Simulation summary

An interstitial O atom (O_{i}) in PtAl2 in Fm-3m (forcing a single Pt atom off its regular site) was studied in LAK + defect scattering theory (remark: not checked against measurements; less reliable, as a host atom has left its site; another form has nearly the same energy), where its residual resistivity per atomic percent in the dilute limit equals 17.4 μΩ cm per at.%.
The O–vacancy complex (O_{i}–V_{Al}) in Cu2Al3 in P-3m1 (vacant Al 1a site) was studied in r²SCAN + defect scattering theory (remark: not checked against measurements; only metastable, as the same atoms are lower as a pair), where its direction-averaged residual resistivity per atomic percent in the dilute limit equals 31.0 μΩ cm per at.%, its a-axis residual resistivity per atomic percent in the dilute limit equals 27.6 μΩ cm per at.% and its dilute-limit defect resistivity per at.% for current along c equals 37.7 μΩ cm per at.%.
Within RPBE + defect scattering theory, N at a vacancy of Ni near Ni on Al's site in Ni2Al3 in P-3m1 (replacing one 1a Al atom) (remark: not checked against measurements) is found to have a direction-averaged residual resistivity per atomic percent in the dilute limit of 36.9 μΩ cm per at.%.
Within PBEsol + defect scattering theory, the C–vacancy complex (C_{i}–V_{Os}) in OsAl in Pm-3m (remark: not checked against measurements; spin-orbit coupling would change it) is found to have a residual resistivity per atomic percent in the dilute limit of 11.1 μΩ cm per at.%.